{"formula": "Cs6RbKAu4P4", "sg": "No. 8", "xc": "LAK", "remark": "doubtful: it includes the strain energy of another functional's geometry", "energy of mixing from Cs3KAu2P2 and Cs3RbAu2P2 in the Pm structure [meV/atom]": -0.273}